trigonal BaSr<sub>5</sub>N<sub>3</sub>H<sub>3</sub> (P31m) was studied in PBEsol, where its E<sub>f</sub> equals -0.66 eV/atom.

tetragonal Pb<sub>2</sub>FeTaO<sub>6</sub> (I4/m) was studied in rMS-RPBEl (remark: not the ground state), where its magnetic moment per atom equals 0.50 μB/atom.

Within r2SCAN, a neutral titanium antisite on the strontium site (site 2 of 4) in tetragonal Ba<sub>3</sub>Sr<sub>5</sub>Ti<sub>8</sub>O<sub>24</sub> (P4/mmm) (periodic cell with 40 atoms) is found to have a total magnetic moment per cell of 1.999 Bohr magnetons and a maximum local spin moment of 1.620 Bohr magnetons.

Within r2SCAN+SOC, a neutral lanthanum antisite on the rhodium site (site 2 of 3) in tetragonal La<sub>2</sub>Rh<sub>4</sub>AgSb<sub>3</sub> (P-4m2) (30-atom supercell, referenced to the pure elements) (remark: doubtful: it includes the strain energy of another functional's geometry) is found to have a defect formation energy of 1.74 eV.

Within HSE06, rhombohedral Mg<sub>2</sub>Au<sub>4</sub>AgAl (R-3m) is found to have a calculated band-gap energy of 0.00 eV.

Within PBEsol+DMFT, a neutral missing sulfur atom (site 2 of 3) in hexagonal BeLa<sub>3</sub>CrS<sub>7</sub> (P6<sub>3</sub>) (periodic cell with 24 atoms) (remark: not the ground state) is found to have a largest persistent d-electron local moment in the paramagnet of 3.869 Bohr magnetons and an instantaneous d-shell moment (maximum over sites) of 3.985 Bohr magnetons.

Within PBEsol+D3, Sn substituting for In in InGa2As3 (P1) (1 in 6) (remark: doubtful: it includes the strain energy of another functional's geometry) is found to have a substitutional energy of 0.53 eV.

orthorhombic Sr<sub>2</sub>Co<sub>3</sub>O<sub>5</sub> (Immm) was studied in r2SCAN, where its DOS within ~0.4 eV of E<sub>F</sub> equals 0.504 states/eV per atom, its spin polarization near the Fermi level equals -81.15 % and its maximum local spin moment equals 2.567 Bohr magnetons.

Within PBEsol, germanium-site indium in orthorhombic TiMoSiGe (Pmm2) (1 out of 8) is found to have a DOS within ~0.4 eV of E<sub>F</sub> of 0.642 states/eV per atom.

monoclinic In<sub>5</sub>Ga<sub>3</sub>Se<sub>5</sub>S<sub>3</sub> (Cm) was studied in PET-OMat-S+D3(BJ) (machine-learned potential), where its K<sub>0</sub> equals 29 GPa.

Within HSE06, the (100) surface of SrAu2SnS4 (I222) (6.5 Å film) is found to have a calculated band-gap energy of 3.30 eV.

a monoclinic BaTiO<sub>3</sub>(001) slab (C2/m) (12.1-Å-thick slab) was studied in optPBE-vdW, where its E<sub>vac</sub> − E<sub>CBM</sub> equals 2.66 eV. Experimentally, BaTiO3 (phase not stated) has an electron affinity of 3.82 eV (conduction band minimum relative to vacuum).

Within r2SCAN+rVV10, monoclinic Hf<sub>3</sub>Ta<sub>2</sub>S<sub>2</sub>Se<sub>8</sub> (Cm) is found to have a calculated band-gap energy of 0.00 eV.

Within r2SCAN, a monoclinic ZnWO<sub>4</sub>(010) slab (P2<sub>1</sub>/c) (4.7-Å-thick slab) is found to have a specific surface energy of 0.49 J m⁻².

a tetragonal NiTe(100) slab (I4/m) (4.5-Å-thick slab) was studied in PET-OMat-S (machine-learned potential), where its specific surface energy equals 0.38 J m⁻².

Within PET-MAD-S 1.6+D3(BJ) (machine-learned potential), a monoclinic BaTiS<sub>4</sub>(110) slab (C2/c) (12.7-Å-thick slab) is found to have a specific surface energy of 0.40 J m⁻².

Within HSEsol, orthorhombic TaVCo (Ima2) is found to have a calculated band-gap energy of 0.00 eV.

Within r2SCAN+SOC, orthorhombic CuBiSF<sub>2</sub> (Cmcm) is found to have a calculated band-gap energy of 1.81 eV.

a monoclinic RuIr<sub>3</sub>Co(001) slab (C2/m) (10.1-Å-thick slab) was studied in vdW-DF2, where its DOS within ~0.2 eV of E<sub>F</sub> equals 1.238 states/eV per atom, its spin polarization near the Fermi level equals -0.72 % and its maximum local spin moment equals 1.346 Bohr magnetons.

hexagonal ZrNi<sub>6</sub>Si<sub>6</sub> (P6/mmm) was studied in PBEsol, where its E<sub>f</sub> equals -0.67 eV/atom.

Within rVV10, a neutral phosphorus antisite on the titanium site in cubic Ti<sub>4</sub>P<sub>3</sub> (I-43d) (28-atom simulation cell, P-rich chemical potentials) is found to have a defect formation energy of 0.93 eV.

Within PBEsol, nickel-site iron (site 1 of 2) in rhombohedral PtNi<sub>2</sub>Cu<sub>4</sub> (R3m) (12.5% Fe doping) (remark: doubtful) is found to have a spin polarization near the Fermi level of -13.69 % and a total magnetic moment per cell of 3.691 Bohr magnetons.

P substituting for Ge (site 2 of 8) in Ge2Si (P1) (1 in 16) was studied in r2SCAN (remark: doubtful), where its substitutional energy equals 0.41 eV.

Within HSE12s, tetragonal TiFePt<sub>2</sub> (I4/mmm) is found to have a DOS within ~0.2 eV of E<sub>F</sub> of 0.296 states/eV per atom, a spin polarization near the Fermi level of -9.64 % and a maximum local spin moment of 3.584 Bohr magnetons.